DFT results

compound	theory	remark	result
1L-Mo0.75W0.25Se2/1L-PtSeS	r²SCAN+rVV10	-	binding energy between the layers 16.22 meV/Å^2; d_int 3.399 Å; interface dipole barrier -0.142 eV
P4/mmm MnPd(110) on Pnma CuSbS2(001)	r²SCAN+rVV10	-	shortest nearest-neighbor distance across the interface 2.37 Å; potential step due to the interface dipole -0.41 eV
K deposited on α-Ga2O3(0001)	r²SCAN with HSE06 band edges	this method failed its lab check	φ_Bn -0.39 eV; φ_Bp 5.01 eV
Sr deposited on GaN(000-1)	r²SCAN with HSE06 band edges	this method failed its lab check	φ_Bn 1.46 eV; φ_Bp 1.70 eV
ZnSe–InGaAs (In content 31.25%) heterointerface, strained to GaAs (110)	HSE06+SOC	-	valence band step from In0.3125Ga0.6875As to ZnSe -1.116 eV; calculated E_g(ZnSe) 2.318 eV; calculated E_g(In0.3125Ga0.6875As) 0.901 eV
amorphous Al2Mg2O5 on monolayer MoTe2	dielectric-dependent PBE0	a learned potential made the glass; this method failed its lab check	calculated forbidden gap width of the dielectric 6.593 eV
Ia-3d Y3Al5O12(110) on R-3m CuAlO2(01-12)	r²SCAN+rVV10 with HSE06 band edges	-	valence band step from CuAlO2 to Y3Al5O12 -2.07 eV; conduction band step from CuAlO2 to Y3Al5O12 0.68 eV
Fd-3m Ag2MoO4(110) on P-4m2 Ga2AsP(100) [zincblende (110)]	r²SCAN+rVV10 with HSE06 band edges	-	valence band step from Ga2AsP to Ag2MoO4 -1.74 eV; conduction band step from Ga2AsP to Ag2MoO4 -0.01 eV
bcc W(100) on wurtz-stannite Cu2HgSiS4(110)	r²SCAN+rVV10 with HSE06 band edges	this method failed a lab check: a barrier's change between two metals on one substrate	φ_Bn 0.28 eV; φ_Bp 1.36 eV
P63/mmc LiO(10-12) on Pbam Bi2Al4O9(010)	r²SCAN+rVV10 with HSE06 band edges	-	valence band step from Bi2Al4O9 to LiO 0.40 eV; conduction band step from Bi2Al4O9 to LiO 0.90 eV
GaN channel with an a-Be0.7Mg0.3O dielectric	r²SCAN with hybrid band edges	a learned potential made the glass; this method failed a lab check: barrier for electrons	electron tunneling barrier 2.514 eV
rhombohedral Bi(0001) on cubic Si(111)	r²SCAN+rVV10 with HSE06 band edges	this method failed a lab check: a barrier's change between two metals on one substrate	φ_Bn 0.71 eV; φ_Bp 0.41 eV
amorphous Al0.7Sc0.3O1.5 on GaN	r²SCAN with hybrid band edges	a learned potential made the glass	hole tunneling barrier 1.316 eV
InAsP (P content 81.25%)–InP heterointerface, strained to GaP0.3125Sb0.6875 (001)	HSE06+SOC	-	conduction band step from InAs0.1875P0.8125 to InP 0.084 eV; valence band step from InP to InAs0.1875P0.8125 0.115 eV; calculated E_g(InAs0.1875P0.8125) 1.163 eV; calculated E_g(InP) 1.362 eV
crystalline Cr3Ir on amorphous Al2O3 with 7 O/nm² between them	r2SCAN	a learned potential made the glass; this method failed its lab check	metal gate effective work function 5.394 eV
VRh on InGaP2(001)	r²SCAN with HSE06 band edges	this method failed its lab check	φ_Bn 0.56 eV; φ_Bp 1.18 eV